Simulation summary

r²SCAN predicts that the (10-12) surface of HfTaN2 (P63/mmc) has a work function of 3.53 eV.